Simulation summary

compound, system, functional, remark, result
clean NiSi(010) surface (indexed in Pnma with b as the shortest axis), "F atom (bonded to Mo, and to Si of the surface; one of 2 alike) of intact adsorbed MoF6, areal coverage of 0.89 per square nanometer", r²SCAN on r²SCAN+rVV10 geometries, "the thin slab distorts; the surface is metastable, as it has a lower form; partly dissociated, with a bond stretched by over 18%; at best metastable, as a reacted form is lower", "Q_Bader of F (ground state) -0.87 e; F Bader charge (core-hole state, incl. hole charge) -0.11 e; adsorbate's uptake of Bader electrons in response to core ionisation (overstates the charge transfer) 0.35"
(2×1)-reconstructed Si(100) surface with each dimer atom capped by one F, "F atom (bonded to Si of the surface; one of 2 alike) of reacted F2 (split into 2 × F (on Si)), areal coverage of 0.85 per square nanometer", r²SCAN on r²SCAN+rVV10 geometries, other products may be lower, "Q_Bader of F (ground state) -0.83 e; F Bader charge (core-hole state, incl. hole charge) -0.03 e; adsorbate's uptake of Bader electrons in response to core ionisation (overstates the charge transfer) 0.21"
a-HfO2 functionalized with OH at 6.7 groups/nm², "F atom (bonded to Cl, and to Hf of the surface) of intact adsorbed ClF3, areal coverage of 0.84 per square nanometer", r²SCAN on r²SCAN+rVV10 geometries, "one small patch, and a learned potential made the glass; at best metastable, as a reacted form is lower; less sure, as electrons probably drifted into a level that the hole pulls down", "F Bader charge (core-hole state, incl. hole charge) 0.02 e; adsorbate's uptake of Bader electrons in response to core ionisation (overstates the charge transfer) 0.26"
bare (-111) surface of monoclinic ZrO2, "F atom (in F3Si; bonded to Si, and to Zr of the surface) of reacted SiF4 (split into F3Si (on O and Zr) and F (on Zr)), areal coverage of 0.75 per square nanometer", r²SCAN on r²SCAN+rVV10 geometries, other products may be lower, "Q_Bader of F (ground state) -0.84 e; F Bader charge (core-hole state, incl. hole charge) -0.04 e; adsorbate's uptake of Bader electrons in response to core ionisation (overstates the charge transfer) 0.17"